{"formula": "CH3CCCCH3* dissociation to CH3CCCCH2* + H* on the CoSi2(110) surface exposing both Co and Si", "xc": "RPBE//rev-vdW-DF2", "ETS − EIS, with the adsorbed reactant as initial state [eV]": 0.95}
{"formula": "H atom transfer from adsorbed CH2CH to the Si-terminated TaSi2(10-12) surface, leaving C2H2*", "xc": "r2SCAN+rVV10//rev-vdW-DF2", "remark": "the same calculation in rev-vdW-DF2 missed its lab check", "ETS − EIS, with the adsorbed reactant as initial state [eV]": 0.80}
{"formula": "CNH* dissociation into NH* and C* on W(110)", "xc": "r2SCAN+rVV10//rev-vdW-DF2", "remark": "the same calculation in rev-vdW-DF2 missed its lab check", "ETS − EIS, with the adsorbed reactant as initial state [eV]": 0.99}
{"formula": "the reaction Al(CH2CHCH2)I2* → AlI2* + CH2CHCH2* on Al/Rh-terminated RhAl(110)", "xc": "r2SCAN+rVV10//rev-vdW-DF2", "remark": "the same calculation in rev-vdW-DF2 missed its lab check", "ETS − EIS, with the adsorbed reactant as initial state [eV]": 1.30, "energy of the activated complex relative to the reactant in the gas phase [eV]": -2.56}
{"formula": "cyclo[CCCHCHCCHCHCH]* → CCHCHCHCCHCHC* on Rh(111)", "xc": "optB88-vdW//rev-vdW-DF2", "remark": "the same calculation in rev-vdW-DF2 missed its lab check", "ETS − EIS, with the adsorbed reactant as initial state [eV]": 1.02}
{"formula": "reaction Al(CH3CH(CH3)O)(C2H5)2* → Al(CH3CH(CH3)O)(C2H5)* + C2H5* on Al-terminated γ-TiAl(110)", "xc": "optB88-vdW//rev-vdW-DF2", "remark": "the same calculation in rev-vdW-DF2 missed its lab check", "ETS − EIS, with the adsorbed reactant as initial state [eV]": 0.04, "energy of the activated complex relative to the reactant in the gas phase [eV]": -2.06}
{"formula": "BO* + * → B* + O* on Ir(111), with * a surface site", "xc": "RPBE//rev-vdW-DF2", "ETS − EIS, with the adsorbed reactant as initial state [eV]": 2.49}
{"formula": "dissociation of adsorbed AlHCl into adsorbed AlCl and H on Mo(110)", "xc": "r2SCAN+rVV10//rev-vdW-DF2", "remark": "the same calculation in rev-vdW-DF2 missed its lab check", "ETS − EIS, with the adsorbed reactant as initial state [eV]": 0.22}
{"formula": "the reaction MoO(NH3)Cl4* → MoO(NH2)Cl4* + H* on Mo/N-terminated β-Mo2N(001)", "xc": "optB88-vdW//rev-vdW-DF2", "remark": "the same calculation in rev-vdW-DF2 missed its lab check; a much lower path may exist", "ETS − EIS, with the adsorbed reactant as initial state [eV]": 2.23}
{"formula": "dissociation of adsorbed CH3C(C)OH into adsorbed CH2C(C)OH and H on Cu(111)", "xc": "r2SCAN+rVV10//rev-vdW-DF2", "remark": "the same calculation in rev-vdW-DF2 missed its lab check", "ETS − EIS, with the adsorbed reactant as initial state [eV]": 1.64}
{"formula": "dissociation of adsorbed CH3Cl into adsorbed CH3 and Cl on Co(0001)", "xc": "RPBE//rev-vdW-DF2", "remark": "the reactant is unbound in this method, so this means little", "ETS − EIS, with the adsorbed reactant as initial state [eV]": 0.53}
{"formula": "the reaction Si3H8* → SiH3SiH2SiH2* + H* on Si-terminated C54-TiSi2(111)", "xc": "RPBE//rev-vdW-DF2", "remark": "it probably has a faster way to split; the reactant is unbound in this method, so this means little", "ETS − EIS, with the adsorbed reactant as initial state [eV]": 0.12}
{"formula": "the reaction CH3CH2CHCH2* → CH3CHCHCH2* + H* on Ru(10-11)", "xc": "rev-vdW-DF2", "remark": "this method missed its lab check", "ETS − EIS, with the adsorbed reactant as initial state [eV]": 0.13, "energy of the activated complex relative to the reactant in the gas phase [eV]": -1.61}
{"formula": "H atom transfer from adsorbed RuH(PF3)3 to the Al-terminated RuAl(100) surface, leaving Ru(PF3)3*", "xc": "RPBE//rev-vdW-DF2", "ETS − EIS, with the adsorbed reactant as initial state [eV]": 0.66}
{"formula": "decomposition of adsorbed Hf(HBr)(NH) to adsorbed Hf(NH) and adsorbed HBr on Hf/N-terminated HfN(100)", "xc": "RPBE//rev-vdW-DF2", "remark": "the program warned about an electronic state; a pose with a barely broken bond is lower; a lower path, on which other bonds change too, may exist; a reactant or product has no intact minimum", "ETS − EIS, with the adsorbed reactant as initial state [eV]": 0.76}
{"formula": "elementary step N2* → 2N* on the Ni(111) surface", "xc": "r2SCAN+rVV10//rev-vdW-DF2", "remark": "the same calculation in rev-vdW-DF2 missed its lab check", "ETS − EIS, with the adsorbed reactant as initial state [eV]": 2.10, "energy of the activated complex relative to the reactant in the gas phase [eV]": 1.51}